Computed values

Compound, Case, Method, Remark, Result
monoclinic (P21/c) HfO2 with N on 1.56% of the anion sites and F on 1.56% of the anion sites, "stress-free, Hf32O62NF cell", r²SCAN+rVV10, -, effective coordination number of F 2.9; mean bond length of F 2.205 Å
"missing O atom with 2 F atoms added, near the boundary of amorphous SiO2 on amorphous InGaZnO4", 0.7 Å into the a-InGaZnO4 from interface 2, HISS, one site in one model; a lower structure may be missing; not checked against measurements, binding energy (positive if bound) relative to 2 free F atoms (Fermi level at the VBM of amorphous InGaZnO4) 2.96 eV; binding energy (positive if bound) relative to 2 free F atoms (Fermi level at mid-gap of amorphous InGaZnO4) 6.52 eV; binding energy (positive if bound) relative to 2 free F atoms (Fermi level at the CBM of amorphous InGaZnO4) 10.07 eV